DFT results

PBEsol (partly with r2SCAN force constants) + T-matrix and Boltzmann transport gives N on O's site in monoclinic ZrO2 [P21/c] (threefold O site, charge -1, no free-carrier scattering, 1e20 defects/cm³, averaged over directions) (remark: the same calculation in r2SCAN missed its lab check on dopants that give free carriers; the defect's scattering is probably a little low; the host's anharmonic force constants fit less well than usual) a lattice thermal conductivity at 300 K (free paths limited by boundaries to 20 nm) of 5.06 W/(m K), a lattice thermal conductivity at 300 K (free paths limited by boundaries to 100 nm) of 7.46 W/(m K) and a lattice thermal conductivity at 300 K (free paths limited by boundaries to 1000 nm) of 9.73 W/(m K). r²SCAN gives an In atom (bonded to 4 O; to 6 O without the defect; 2.55 Å from the defect) at an O vacancy holding one H (charge -1; as H on metal; the missing O was bonded to 3 In and 1 Ga; nearest metals In at 1.6 Å, In at 1.7 Å, In at 2.5 Å, In at 3.3 Å and In at 3.4 Å) in amorphous In-Ga-Zn-O (In:Ga:Zn = 4:1:1) (remark: such values missed their lab check, which had only other elements; a learned potential made the glass; it may ionize in a larger cell; metals trap two of the electrons, and in HSE06 such forms are almost never as stable as charge +1) a quadrupole coupling C_Q of ¹¹⁵In of 224 MHz and a field-gradient asymmetry η of 0.69. r2SCAN+rVV10 gives (cyclopentadienyl)tris(dimethylamido)hafnium adsorbed on SiO$_{2}$ (amorphous, 4.1 surface F per nm²) (1.45 nm² supercell) (remark: not checked against measurements; one patch of a glass that a learned potential made; the slab has a lower form) a molecular adsorption energy (negative if bound) of -0.89 eV. HSE06 on r2SCAN geometries gives an In atom (neighbours O at 2.09, 2.11, 2.30 and 2.37 Å; nearest metal Zn at 3.02 Å; 1.94 Å from the defect) with the most spin in its sphere at an O vacancy holding one H (charge 0; as H on metal; the missing O was bonded to 2 In and 2 Zn; nearest metals In at 1.9 Å, Zn at 2.0 Å, Zn at 2.2 Å, In at 2.7 Å and Zn at 3.5 Å) in amorphous In-Ga-Zn-O (In:Ga:Zn = 1:1:2) (remark: not checked against measurements; a learned potential made the glass; this method's Ga and In couplings were 30 to 70% too small in two measured radicals; the isotropic part lacks core polarization; this form is never the stable one in HSE06) an isotropic ¹¹⁵In hyperfine coupling of 6020 MHz, a principal ¹¹⁵In hyperfine value (smallest in size) of 5905 MHz, a principal ¹¹⁵In hyperfine value (middle in size) of 5907 MHz and a principal ¹¹⁵In hyperfine value (largest in size) of 6248 MHz. PBE0-D3(BJ)/SMD//B3LYP-D4 predicts that Si nitride Si-N bond cleavage by HF + H3O⁺ (Si(NH2)3-NHSi(OH)3 cluster, water as solvent) (associative route in 1 M pre-associated etchant with 3 extra explicit solvent waters) (remark: this method missed its lab check; in ωB97M-V/SMD it lies below a neighboring minimum, so is no barrier from that side) has a Gibbs energy of the third transition state relative to the separated reactants (H transfer, 25 °C) of -78.8 kJ/mol, a Gibbs energy of the fourth transition state relative to the separated reactants (H transfer, 25 °C) of -95.9 kJ/mol and a Gibbs energy of the seventh transition state relative to the separated reactants (H transfer, 25 °C) of -134.9 kJ/mol. rev-vdW-DF2//r2SCAN+rVV10 predicts that the reaction O-H* + SiMe3Cl → O-SiMe3* + HCl (SiMe3Cl = chlorotrimethylsilane) on amorphous Al2O3 with 7.2 OH per nm² (1.11 nm² cell) (remark: r2SCAN+rVV10 missed its lab check on barriers; a lower path may exist; one patch of a glass that a learned potential made; other bonds change too; the slab has a lower form) has an activation barrier (from the adsorbed state) of 0.49 eV, a transition-state energy (relative to the separated reactants) of -0.17 eV and a largest barrier from a minimum on the path itself of 0.63 eV. PBE0-D3(BJ)//ωB97X-D3(BJ) predicts that GeH$_{2}$⁻ formation through loss of neutral SiH$_{3}$ in DEA to gaseous GeH$_{2}$(SiH$_{3}$) (remark: not checked against measurements) has a thermochemical threshold energy at 0 K of 1.00 eV. r2SCAN+rVV10 in VASP predicts that TiCl$_{4}$ on the bare GaSb(110) surface (molecular adsorption, coverage 0.63 nm⁻²) (remark: this method missed its lab check) has an adsorption energy (negative if bound) of -0.81 eV.